When one impact of a neutral 50 eV Ar atom on α-quartz SiO2(0001) with 9.7 geminal silanols per nm², after 9.7 exchanges per nm² of OH for F (incident along the normal, aimed at a point 0.1 Å from the highest Si atom, on a line that passes 0.91 Å from F 1.3 Å above the top and 0.10 Å from Si at the top, slab at 0 K, depths below the host's highest atom, negative above it) is calculated with r²SCAN molecular dynamics (remark: one trajectory, not a mean), the kinetic energy of the projectile (at 0.8 fs) is 50.00 eV, the kinetic energy of the projectile (at 5 fs) is 49.87 eV, the kinetic energy of the projectile (at 9.2 fs) is 48.41 eV, the kinetic energy of the projectile (at 13.4 fs) is 40.38 eV, the kinetic energy of the projectile (at 19 fs) is 25.91 eV and the kinetic energy of the projectile (at 24.9 fs) is 12.33 eV. We ran r²SCAN on r²SCAN+rVV10 geometries on a surface O atom (bonded to 3 Hf, and to Ga of the adsorbate; 1.4 Å below the adsorbate-free surface's top heavy atom) beside the adsorbed product of the step O-H* + Ga(NMe2)3 → O-Ga(NMe2)2* + HNMe2 on hydroxylated (-111) surface of monoclinic HfO2 with 2.3 terminal and 2.3 bridging OH groups per nm² (coverage 0.76 per nm²) (remark: the product may have lower forms) and found that its Bader charge of O (ground state) is -1.36 e and its Bader charge of O (with the core hole, counting its charge) is -0.83 e.